Simulation summary

Calculations on the ligand transfer F* + Ga(CH3)3 → CH3* + GaF(CH3)2, which hands CH3 to a top Zn atom (originally bonded to 4 F and 1 O) on fluorinated wz-ZnO(10-10), 11.9 F nm⁻² (1.34 nm² slab cell) with r²SCAN+rVV10 (remark: the surface is metastable, as it has a lower form) yield a QTAIM charge of the reacting F atom in the transition state of -0.78 e, a QTAIM charge of the reacting Ga atom in the transition state of 1.45 e and a QTAIM charge of the reacting C atom in the transition state of -0.46 e.
With rev-vdW-DF2, we obtain for Al(CH2CHCH2)Cl2* → Al(CH2CHCH2)Cl* + Cl* on Al/Co-terminated CoAl(110) (remark: this method puts whole depositions too far uphill) a reaction energy E_rxn, non-interacting separate adsorbates of -0.19 eV.